Calculated properties

formula & system & theory & remark & result \\
\hline
gaseous WO2H(OiPr)⁻ & doublet, anion of: hydrido(isopropoxo)dioxotungsten & ωB97X-D3(BJ) & - & zero-point energy 3.006 eV \\
gaseous Hf(NMe2)3(OEt)⁺ & doublet, cation of: tris(dimethylamido)(ethoxo)hafnium & ωB97X-D3(BJ) & - & zero-point energy 8.589 eV \\
gaseous ZnF & name: zinc monofluoride & ωB97X-D3(BJ) & - & zero-point energy 0.037 eV; harmonic wavenumber 600 cm-1 \\
gaseous Ru(allyl)Br⁺ & quartet, cation of: (allyl)bromoruthenium & ωB97X-D3(BJ) & a ground state's spin is unsure & zero-point energy 1.955 eV \\
gaseous CuCl(CO) & name: carbonylchlorocopper & ωB97X-D3(BJ) & - & zero-point energy 0.247 eV; lowest harmonic wavenumber 75 cm-1; highest harmonic wavenumber 2269 cm-1 \\
gaseous ZrF(OH)3⁺ & doublet, cation of: fluorotrihydroxozirconium & ωB97X-D3(BJ) & - & zero-point energy 1.090 eV; lowest harmonic wavenumber 99 cm-1; highest harmonic wavenumber 3910 cm-1 \\
gaseous ZnH(OiPr)⁺ & doublet, cation of: hydrido(isopropoxo)zinc & ωB97X-D3(BJ) & - & zero-point energy 2.782 eV \\
gaseous CdF⁻ & singlet, anion of: cadmium monofluoride & ωB97X-D3(BJ) & - & zero-point energy 0.020 eV; harmonic wavenumber 318 cm-1 \\
gaseous SiCl2Br2⁻ & doublet, anion of: dibromodichlorosilane & ωB97X-D3(BJ) & - & zero-point energy 0.132 eV; lowest harmonic wavenumber 74 cm-1; highest harmonic wavenumber 503 cm-1 \\
gaseous W(CO)4(CNMe)⁺ & doublet, cation of: tetracarbonyl(methyl isocyanide)tungsten & ωB97X-D3(BJ) & - & zero-point energy 2.185 eV \\
gaseous MoOCl(NEt2) & name: chloro(diethylamido)oxomolybdenum & ωB97X-D3(BJ) & a ground state's spin is unsure & zero-point energy 3.916 eV \\
gaseous PI3⁻ & doublet, anion of: phosphorus triiodide & ωB97X-D3(BJ) & - & zero-point energy 0.056 eV \\
gaseous SnH2(C2H4)⁻ & doublet, in loosely held pieces, anion of: (ethylene)dihydridotin & ωB97X-D3(BJ) & - & zero-point energy 1.674 eV \\
gaseous CHClI⁺ & singlet, cation of: chloroiodomethyl radical & ωB97X-D3(BJ) & - & zero-point energy 0.450 eV \\
gaseous Rh(Me-amd)(cod)⁻ & doublet, anion of: (1,5-cyclooctadiene)(N,N'-dimethylacetamidinato)rhodium & ωB97X-D3(BJ) & the ion is at best metastable & zero-point energy 8.446 eV \\
gaseous GeBr2I & name: dibromoiodogermyl radical & ωB97X-D3(BJ) & - & zero-point energy 0.071 eV \\
gaseous ZnMe(NC4H8)⁻ & doublet, anion of: methyl(pyrrolidino)zinc & ωB97X-D3(BJ) & the ion is at best metastable & zero-point energy 4.134 eV \\
gaseous Zr(OMe)⁻ & triplet, anion of: methoxozirconium & ωB97X-D3(BJ) & - & zero-point energy 1.093 eV; lowest harmonic wavenumber 51 cm-1; highest harmonic wavenumber 3021 cm-1 \\
gaseous Ni(CO)3(thf)⁺ & doublet, cation of: tricarbonyl(tetrahydrofuran)nickel & ωB97X-D3(BJ) & - & zero-point energy 3.873 eV \\
gaseous Zr(NMe2)2(OH)2⁺ & doublet, cation of: bis(dimethylamido)dihydroxozirconium & ωB97X-D3(BJ) & - & zero-point energy 5.138 eV \\
gaseous LuF3⁻ & doublet, anion of: lutetium trifluoride & ωB97X-D3(BJ) & - & zero-point energy 0.119 eV \\
gaseous SnS⁻ & doublet, anion of: tin monosulfide & ωB97X-D3(BJ) & - & zero-point energy 0.028 eV; harmonic wavenumber 445 cm-1 \\
gaseous P(O)H⁻ & doublet, anion of: hydridooxophosphorus & ωB97X-D3(BJ) & - & zero-point energy 0.248 eV \\
gaseous In(hmds)⁺ & doublet, cation of: (bis(trimethylsilyl)amido)indium & ωB97X-D3(BJ) & - & zero-point energy 6.221 eV \\
gaseous WBr6 & name: tungsten hexabromide & ωB97X-D3(BJ) & - & zero-point energy 0.142 eV; lowest harmonic wavenumber 36 cm-1; highest harmonic wavenumber 269 cm-1 \\
gaseous Ru(allyl)2⁺ & doublet, cation of: bis(allyl)ruthenium & ωB97X-D3(BJ) & - & zero-point energy 3.893 eV \\
gaseous OsS⁺ & sextet, cation of: osmium monosulfide & ωB97X-D3(BJ) & a ground state's spin is unsure & zero-point energy 0.034 eV; harmonic wavenumber 545 cm-1 \\
gaseous AlH3(NMe3)⁺ & doublet, cation of: trihydrido(trimethylamine)aluminium & ωB97X-D3(BJ) & - & zero-point energy 3.881 eV \\
gaseous P(SH)2 & name: bis(sulfanyl)phosphorus & ωB97X-D3(BJ) & - & zero-point energy 0.547 eV; lowest harmonic wavenumber 165 cm-1; highest harmonic wavenumber 2749 cm-1 \\
gaseous Rh(hfac)⁻ & doublet, anion of: (hexafluoroacetylacetonato)rhodium & ωB97X-D3(BJ) & - & zero-point energy 1.765 eV \\
gaseous AlMe2(AsH3) & name: (arsine)dimethylaluminium & ωB97X-D3(BJ) & - & zero-point energy 2.600 eV \\
gaseous Mo(NCMe)⁻ & sextet, anion of: (acetonitrile)molybdenum & ωB97X-D3(BJ) & a ground state's spin is unsure & zero-point energy 1.239 eV; lowest harmonic wavenumber 111 cm-1; highest harmonic wavenumber 3105 cm-1 \\